NbV2Mo (P4/mmm) by r²SCAN => V NQCC (absolute value) 0.615 MHz, highest pure quadrupole resonance frequency of vanadium 0.132 MHz, zz component of the Mo electric-field-gradient tensor in its principal axis system 0.20 ×10²¹ V/m², Mo-site field-gradient asymmetry parameter 0.00, Mo NQCC (absolute value) 0.104 MHz, highest pure quadrupole resonance frequency of molybdenum 0.031 MHz
ordered Rb$_{0.5}$K$_{0.5}$HgBr$_3$ (R3, No. 146) by r2SCAN+rVV10 => K NQCC (absolute value) 1.31 MHz, highest pure quadrupole resonance frequency of potassium 0.654 MHz